Bi2RuCoO6 (C2/m) was studied in TPSS, where its magnetic moment equals 0.20 μB per atom.